Within PBE0-D3(BJ)//ωB97X-D3(BJ), the gas-phase dissociative ionization e⁻ + MnF4 → MnF3⁺ + F + 2 e⁻ (remark: not checked against measurements) is found to have a thermodynamic energy threshold E_thr at 0 K of 14.00 eV.

Within r2SCAN, Th at the Σ9 (114)[1-10] symmetric tilt grain boundary in fcc Ir (one solute atom per 1.25 nm²) (remark: not checked against measurements; the parted cell's thin grains changed as it relaxed) is found to have a free-surface segregation energy, ΔE_seg^FS, relative to substitutional solute in bulk Ir, with the solute where cleavage leaves it (negative = segregation favored) of -4.83 eV.

The reaction O-H* + Hf(NEtMe)4 → O-Hf(NEtMe)3* + HNEtMe (with further changes of bonds; Hf(NEtMe)4 = tetrakis(ethylmethylamido)hafnium) on a-SiO2 (4.1 OH/nm²) (10 Pa gas pressure, 1.45 nm² cell) was studied in transition-state theory on r2SCAN+rVV10 (remark: this method missed its lab check on sticking probabilities; an upper limit; no saddle was found; one patch of a glass that a learned potential made; the slab has a lower form), where its log10 of the probability of reaction per gas-surface collision at 250 °C equals 0.0.

Within r2SCAN+rVV10, the reaction SiHCl3(g) → SiCl3* + H* (dissociative adsorption) at the two atoms of the upper terrace's last dimer (bare Si and bare Si) on otherwise H-covered Si(001)-2×1 with rebonded SB steps (4.73 nm² cell) is found to have a ΔZPE‡ (transition state minus adsorbed state) of -0.02 eV, a ZPE correction to the transition state energy, referenced to the separated reactants of -0.02 eV, a zero-point correction to E_ads before reaction of 0.00 eV and a zero-point vibrational energy (ZPVE) correction to the reaction energy of the product relative to the separated reactants of 0.01 eV.

Within ωB97X-D3(BJ), the gas-phase transition state leading from Si(OCH3)3(CH2CH2CH3) and cyclic OSiH2OSiH2 to Si(OCH3)2(CH2CH2CH3)(OSiH2OSiH2OCH3) (singlet path; second reactant: a molecular model of a siloxane ring of two Si; surface modeled: silica) is found to have a Si-O distance (shorter breaking bond) of 1.78 Å, a Si-O Mayer bond order (shorter breaking bond) of 0.72, a Si-O distance (longer breaking bond) of 1.84 Å, a Si-O Mayer bond order (longer breaking bond) of 0.69, a Si-O distance (shorter forming bond) of 1.84 Å and a Si-O Mayer bond order (shorter forming bond) of 0.63.

Within scalar-relativistic Hartree-Fock, an isolated pair of neutral Nb and Te atoms (lowest electronic state found, classical scattering by the repulsive part of the potential, by centre-of-mass energy) (remark: not checked against measurements) is found to have an elastic momentum-transfer cross section Qm at 100 eV of 5.73 Å², an elastic momentum-transfer cross section Qm at 300 eV of 3.53 Å², an elastic momentum-transfer cross section Qm at 1000 eV of 1.91 Å² and an elastic momentum-transfer cross section Qm at 3000 eV of 1.03 Å².

Within PBE0-D3(BJ)//ωB97X-D3(BJ), the gas-phase reaction Ru(chd)(CO)2 + HOSiH2OSiH2OH → RuH(OSiH2OSiH2OH)(chd)(CO)2 (second reactant: a molecular model of a pair of neighbouring silanols; surface modeled: silica; chd: 1,3-cyclohexadiene) (remark: not checked against measurements; the new group bends back onto the metal, which a surface may not allow) is found to have a 298 K reaction enthalpy of -32.8 kJ mol⁻¹.

H2 adsorbed on a full inhibitor layer of aniline (bound by aniline + OH* → C6H6N* + H2O; 2.7 per nm²) on a-TiO2 (4.1 OH/nm²) (in-plane cell area 1.46 nm²) was studied in transition-state theory on r2SCAN+rVV10 (remark: this method missed its lab check on layers' densities and losses; one patch of a glass that a learned potential made), where its Arrhenius activation energy for molecular desorption (250 °C) equals 0.06 eV, its log10 of the attempt frequency for molecular desorption in s⁻¹ at 250 °C equals 13.2, its base-10 logarithm of the rate constant for desorption of the intact molecule in s⁻¹ at 150 °C equals 12.5, its base-10 logarithm of the rate constant for desorption of the intact molecule in s⁻¹ at 250 °C equals 12.6, its base-10 logarithm of the rate constant for desorption of the intact molecule in s⁻¹ at 350 °C equals 12.7 and its base-10 logarithm of the rate constant for desorption of the intact molecule in s⁻¹ at 450 °C equals 12.8.

Erbium at the zirconium position (Er_Zr) in ZrHfO4 (P-1) (chemically ordered alloy) was studied in r2SCAN, where its unpaired electron count excluding 4f shells at charge +1 equals 0.0, its unpaired electron count excluding 4f shells at charge 0 equals 1 and its unpaired electron count excluding 4f shells at charge -1 equals 0.0.

Within ωB97M-V/SMD//B3LYP-D4 with no outer waters, the [Si(C2H3O2)2(OH)4]²⁻ anion in water (octahedral, singlet, ligand bound by 2 carboxyl O; ligand, in any protonation state: acetate) is found to have a highest occupied orbital eigenvalue εH of -9.628 eV, an orbital energy of the possibly diffuse LUMO of 0.963 eV, an implicit-solvent free energy of solvation of -860.1 kJ mol⁻¹ and a dipole moment (origin at the center of mass) of 10.20 D.

The reaction N-H* + Hf(NEtMe)4 → N-Hf(NEtMe)3* + HNEtMe (Hf(NEtMe)4 = tetrakis(ethylmethylamido)hafnium) on amorphous Si2N2O slab bearing NH2 (1.7 nm⁻²), OH (3.4 nm⁻²) and NH (3.4 nm⁻²) (in-plane cell area 1.18 nm²) was studied in ωB97M-V//r2SCAN+rVV10 (remark: not checked against measurements; its edge-sharing tetrahedra may be unusually reactive; one patch of a glass that a learned potential made; the slab has a lower form), where its reaction energy from the separated reactants to the separated products equals -1.18 eV and its overall reaction energy, separated reactants to separated products (annealed surface) equals -1.37 eV.

An In atom (neighbours O at 2.08, 2.22, 2.23 and 2.36 Å; H at 1.72 Å; nearest metal Zn at 2.93 Å; 1.72 Å from the defect) at an O vacancy holding two H (charge 0; as two H on metals; the missing O was bonded to 1 In and 2 Ga; nearest metals Ga at 2.0 Å, Ga at 2.0 Å, In at 2.4 Å, Zn at 2.9 Å and Zn at 3.0 Å) in amorphous InGaZnO4 was studied in r2SCAN ΔSCF (remark: not checked against measurements; a learned potential made the glass), where its In 3d core-level binding energy shift relative to the In average in the defect-free film equals 0.08 eV.

the gas-phase reaction Si(SiMe3)F3 → SiF3 + SiMe3 was studied in a collision-limit estimate on r2SCAN-D4//PBE0-D3(BJ) (remark: not checked against measurements), where its upper bound on log10(k∞/s⁻¹) at 200 °C equals -17.9, its upper bound on log10(k∞/s⁻¹) at 300 °C equals -11.4 and its upper bound on log10(k∞/s⁻¹) at 400 °C equals -6.8.

Within ωB97X-D3(BJ), gaseous MoCl5(OH)⁺ (doublet, rearranged, cation of: pentachloro(hydroxo)molybdenum) is found to have a Mo partial atomic charge (Hirshfeld) of 0.78 e, a min. signed Hirshfeld charge on one Cl atom of -0.02 e, a most positive Hirshfeld charge on a single Cl atom of 0.13 e, a net Hirshfeld spin population at the Mo site of 0.75, a lowest Hirshfeld spin population on a single Cl atom of 0.00 and a highest Cl Hirshfeld spin population of 0.10.

Within RPBE//rev-vdW-DF2, the surface reaction Al(CH2CHCH2)I_ads → Al(CH2CHCH2)_ads + I_ads on NiAl(110), Al/Ni termination (remark: this method puts whole depositions too far uphill) is found to have a reaction energy with each species adsorbed separately of -0.01 eV.

gaseous Al(NEtMe)3 (name: tris(ethylmethylamido)aluminium) was studied in binary-encounter-Bethe (BEB) theory on Hartree-Fock orbitals with an ωB97M-V threshold (remark: not checked against measurements), where its total electron-impact ionization cross section at 8 eV equals 0.0743 Å², its total electron-impact ionization cross section at 10 eV equals 0.952 Å², its total electron-impact ionization cross section at 12 eV equals 1.98 Å², its total electron-impact ionization cross section at 15 eV equals 4.62 Å², its total electron-impact ionization cross section at 20 eV equals 11.8 Å² and its total electron-impact ionization cross section at 30 eV equals 22.7 Å².

gaseous Ru(O2CH)3⁺ (triplet, cation of: tris(formato)ruthenium) was studied in PBE0-D3(BJ)//ωB97X-D3(BJ), where its triplet-to-singlet electronic energy change equals 0.33 eV.

Within PBE0-D3(BJ)//ωB97X-D3(BJ), the gas-phase dissociative electron attachment e⁻ + ZnMe(dmp) → ZnMe⁻ + dmp (dmp: 3-dimethylaminopropyl) (remark: not checked against measurements) is found to have a thermodynamic energy threshold E_thr at 0 K of 2.43 eV.

Within ωB97M-V/SMD//B3LYP-D4 with no outer waters, the aqueous species Bi(OH)2(H2O)4⁺ (roughly octahedral, singlet) is found to have a highest occupied orbital eigenvalue εH of -10.473 eV, an orbital energy of the possibly diffuse LUMO of 0.639 eV, an implicit-solvent free energy of solvation of -343.4 kJ mol⁻¹ and a dipole moment (origin at the center of mass) of 7.14 D.

Within r2SCAN ΔSCF on r2SCAN+rVV10 geometries, a C atom (bonded to 3 H and C; the higher in binding energy of 2 such) of gaseous 2,4-dimethyl-1,3-pentadiene (Hdmpd) (single molecule in vacuum) is found to have a binding energy Eb of the carbon 1s level with respect to the vacuum level on a scale anchored to one measured peak of 290.47 eV, a C 1s core-level shift with respect to C bound to 4 H atoms in gaseous CH4 of -0.37 eV, a ΔBE_initial(C 1s) vs. C bonded to 4 H in CH4(g) of 0.35 eV and a core-hole screening part of the C 1s CLS relative to C coordinated to 4 H in an isolated CH4 molecule of -0.72 eV.

Tin at the zirconium position (Sn_Zr) in monoclinic ZrO2 (charge +1, spin 1/2, about C1 symmetry, nucleus: O with 3 Zr at 2.05 to 2.22 Å, 2.65 Å from the atom with the most spin) was studied in HSE06, where its isotropic hyperfine interaction with the oxygen-17 nucleus equals -14.1 MHz, its ¹⁷O anisotropic hfi parameter (A∥ − a)/2 equals -14.1 MHz, its quadrupolar coupling constant χ of oxygen-17 equals -1.85 MHz, its nuclear quadrupole coupling asymmetry η equals 0.70, its net spin within the atom's Voronoi cell equals 0.082 electrons and its l = 0 projected spin population in the atom's PAW sphere equals 0.002 electrons.

CsCl-type RhAl(110) under a thin melt-quenched SiO2 layer (layer of 39 atoms per nm², mean of 2 samples, 100 Å² surface cell) was studied in r2SCAN (remark: not checked against measurements; a learned potential made the layer; a wider cell would probably scatter more), where its fraction of reflected electrons with conserved in-plane wavevector equals 0.82 and its interband reflection fraction for electrons equals 0.12.

One impact of a neutral 15 eV Ar atom on bare monoclinic HfO2(-111) (incident along the normal, aimed at a point 0.1 Å from the highest Hf atom, on a line that passes 1.69 Å from O at the top and 0.10 Å from Hf 0.9 Å below the top, slab at 0 K) was studied in r2SCAN molecular dynamics (remark: not checked against measurements; one trajectory, not a mean), where its Ar kinetic energy after reflection equals 7.28 eV, its ratio of outgoing to incoming kinetic energy for scattered argon equals 48.5 %, its polar emission angle of reflected argon, measured from the target normal equals 16 degrees and its scattering angle of reflected Ar relative to the incident direction equals 164 degrees.

gaseous Ta(NtBu)(NEtMe) (name: (tert-butylimido)(ethylmethylamido)tantalum) was studied in ωB97X-D3(BJ), where its E_ZPE equals 6.476 eV.

the reaction NbCl5(g) + 13/2 SiH2I2(g) → NbSi2(s) + 5/4 SiCl4(g) + 13/4 SiI4(g) + 13/2 H2(g) was studied in ωB97M(2) with measured sublimation enthalpies and rev-vdW-DF2's formation energy of the solid (remark: the same calculation in ωB97M-V missed its lab check), where its ΔrH(298 K) equals -3.32 eV.

Within ωB97M-V//PBE0-D3(BJ), the gas-phase reaction LaCl3(NH3) → LaCl3 + NH3 (remark: not checked against measurements) is found to have a BDE_298 of 117.1 kJ mol⁻¹, a ΔGr at 298 K and 1 bar of 77 kJ mol⁻¹, a ΔGr at 500 K and 1 bar of 47 kJ mol⁻¹ and a ΔGr at 700 K and 1 bar of 18 kJ mol⁻¹.

Within ωB97M-V/SMD//B3LYP-D4 with 12 explicit outer waters plus a DLPNO-CCSD(T) correction found without them, the ionization of [Ru(NH3)(H2O)5]²⁺ in water to H⁺ and the conjugate base [Ru(NH3)(OH)(H2O)4]⁺ (remark: the same calculation in ωB97M-V/SMD missed its lab check; the method's mean absolute error on like measurements is 1.9 log units) is found to have a −log Ka at 25 °C of 8.8.

Within PBE0-D3(BJ), gaseous BH2F is found to have a d_B-H of 1.20 Å and a d_B-F of 1.32 Å.

Within r2SCAN, an O vacancy (charge +1; the missing O was bonded to 4 In; nearest metals In at 2.1 Å, In at 2.2 Å, In at 2.5 Å, In at 2.6 Å and In at 3.6 Å) in amorphous In-Ga-Zn oxide (In:Ga:Zn = 3:1:1) (remark: not checked against measurements; a learned potential made the glass; the structure isn't a minimum in HSE06; this form is never the stable one in HSE06) is found to have an RMS field spread σB of the whole In, Ga and H EPR hyperfine pattern about its center of gravity of 260.7 mT, a standard deviation of the full EPR spectrum due to In, Ga and H hyperfine splittings excluding the largest-contributing nucleus of 155.1 mT and a participation ratio P of the spin distribution (~170-atom cell, whole cell = 1) of 0.058.

Ca-substituted wurtzite ZnO (4.17% cation-site substitution) (zero external stress, random alloy modelled by one Zn46Ca2O48 SQS) was studied in r2SCAN (remark: the same calculation in r2SCAN+rVV10 missed its lab check), where its ion-clamped dielectric constant perpendicular to c equals 4.25 and its ε∞,∥ equals 4.30.

the gas-phase reaction GeH3(NEtMe) → GeH3(NHMe) + C2H4 was studied in transition-state theory on r2SCAN-D4//PBE0-D3(BJ) (remark: not checked against measurements), where its log10 k∞ (s⁻¹) at 200 °C equals -15.3, its log10 k∞ (s⁻¹) at 300 °C equals -10.3 and its log10 k∞ (s⁻¹) at 400 °C equals -6.8.

Interstitial H paired with Ti substituting for Cu in Cu (Fm-3m) (separated by 1.96 Å, 4 host atoms adjacent to both, 5 Cu around H, 108-site supercell) was studied in r2SCAN (remark: not checked against measurements), where its pair binding energy (positive when binding is favorable) equals 0.111 eV.